{"compound": "In5Ga3Se8", "space_group": "P3m1", "system": "-1% [11-20] uniaxial strain", "method": "r²SCAN+D3(BJ)", "cell volume per atom [Å3/atom]": 27.5}
{"compound": "MnPtCu2", "space_group": "P4/mmm", "method": "PBEsol+SOC", "magnetization M [μB/atom]": 1.13}
{"compound": "ZrCoGe", "space_group": "Pnma", "system": "(001) in-plane biaxial strain of +1%", "method": "MACE-MPA-0 (machine-learned potential)", "cell volume per atom [Å3/atom]": 15.8}
{"compound": "Ba4N2BrI", "space_group": "R-3m", "method": "DFT-r2SCAN", "mass density [g cm⁻³]": 5.319, "mean nearest-neighbor separation [Å]": 2.997, "unit cell dimension a [Å]": 4.173, "c-axis lattice parameter [Å]": 48.69, "average distance from the Ba site to its 3 nearest neighbors [Å]": 2.813}
{"compound": "TiFe2Al", "space_group": "P4/mmm", "system": "(100) in-plane biaxial strain of -0.75%", "observed": "unstrained TiFe2Al (phase not stated): saturation moment per atom = 0.0275 μB (4.2 K)", "method": "vdW-DF2", "magnetization M [μB/atom]": 0.07}
{"compound": "Ta8BP3", "space_group": "P422", "method": "DFT-PBEsol", "heat of formation [eV per atom]": -0.67}
{"compound": "HfWMn4", "space_group": "F-43m", "method": "SevenNet-l3i5 (machine-learned potential)", "bulk modulus B_0 [GPa]": 229}
{"compound": "CuAs3O8", "space_group": "C2/m", "method": "HSE03", "calculated band gap [eV]": 0.53}
{"compound": "CsFeI2Br", "space_group": "C2/m", "system": "parallel spin configuration", "method": "PBEsol+U", "magnetization M [μB/atom]": 0.80}
{"compound": "lithium tetraselenophosphate", "space_group": "Pmn21", "system": "(010) in-plane biaxial strain of -0.8%", "method": "PET-MAD-S 1.6+D3(BJ) (machine-learned potential)", "cell volume per atom [Å3/atom]": 22.2}
{"compound": "AuSnBi", "space_group": "I4mm", "method": "rVV10", "lowest zone-centre optic mode frequency (negative when imaginary) [cm⁻¹]": 19.05}
{"compound": "Al2Zr2TeSe", "space_group": "P4mm", "system": "+2% biaxial strain in the (110) plane", "method": "DFT-r2SCAN", "power reflection coefficient at 589 nm [%]": 56.85, "extinction coefficient κ (λ = 589 nm)": 3.357, "RI at 193 nm": 1.481, "extinction coefficient κ (λ = 193 nm)": 2.333}
{"compound": "Hf3VCo4", "space_group": "P4/mmm", "system": "(001) in-plane biaxial strain of -1%", "method": "DFT-PBEsol", "ε_⊥ (normal to the (001) plane) [%]": 1.572}
{"compound": "Ga7PAs6", "space_group": "R3m", "method": "DFT-r2SCAN", "directionally averaged hole effective mass (harmonic mean) [mₑ]": 0.144}
{"compound": "KLiNb2S6", "space_group": "R3", "system": "(10-10) in-plane biaxial strain of +2%", "method": "DFT-r2SCAN", "directionally averaged hole effective mass (harmonic mean) [mₑ]": 0.815, "ΔE vs. the undeformed cell [meV/atom]": 3.019, "direction-averaged in-plane stress σ_ip (positive for tension) [GPa]": 0.966}
{"compound": "Hf3Zr2VN6", "space_group": "P3m1", "method": "r²SCAN+D3(BJ)", "cell volume per atom [Å3/atom]": 11.2}